Calculated properties

monoclinic Ba$_4$Sr$_6$PdPt (C2/m, #12) | r2SCAN | density 3.742 g/cm³ | mean distance to the nearest neighbour 3.476 Å | lattice constant a 7.508 Å | lattice constant b 22.59 Å | lattice constant c 7.508 Å | β of the conventional cell 106.3 °
AgAu5TaNbS8 (P-4m2) | r2SCAN | density 6.412 g/cm³ | mean distance to the nearest neighbour 2.410 Å | lattice constant a 8.367 Å | lattice constant c 6.004 Å | mean distance from Ag to its 4 nearest neighbours 2.532 Å | mean distance from Au to its 4 nearest neighbours 2.506 Å